Task: estimate the r2SCAN+rVV10 + harmonic transition-state theory on rescaled r2SCAN geometries and vibrations result for Cl_{i} migration in Mo3Si (trimolybdenum silicide) (space group Pm-3n, cubic) (under 1 bar each of HCl and H2, as if the solution stayed dilute and no compound formed) (remark: not checked against measurements; one hop wasn't confirmed by a DFT saddle, so a barrier may be higher).
Answer: log10 of the permeability in atoms/(m s) (100 °C) -101.7, log10 of the permeability in atoms/(m s) (400 °C) -48.8 and log10 of the permeability in atoms/(m s) (800 °C) -24.3

Task: estimate the HSE06 result for a vanadium-for-Al substitution in ordered Ga0.5Al0.5Sb (space group P-4m2, tetragonal) (an ordered alloy) (remark: this method missed its lab check on levels).
Answer: zero phonon line (hole capture at charge -1) 0.74 eV, relaxation energy (hole capture at charge -1) 0.15 eV, mean phonon energy (hole capture at charge -1) 18 meV, lower bound on the Huang Rhys factor (hole capture at charge -1) 8.3, classical barrier to nonradiative capture (hole capture at charge -1) 0.59 eV and emission peak if radiative (hole capture at charge -1) 0.59 eV